Y4Hf3SnO14 [R-3m] by GGA-PBEsol → harmonic average of the effective mass of holes over crystal directions 1.093 m_e
ordered SrSe0.25S0.75 [Pm-3m, #221] by GGA-PBEsol → harmonic average of the effective mass of holes over crystal directions 0.462 m_e, G_Hill 33.08 GPa, Hill Young's modulus E_H 81.60 GPa, maximum phonon frequency at Γ (simulation cell) 200.1 1/cm, ΔH_mix relative to SrSe (Fm-3m) and SrS (Fm-3m) 11.06 meV per atom, VRH Poisson's ratio 0.233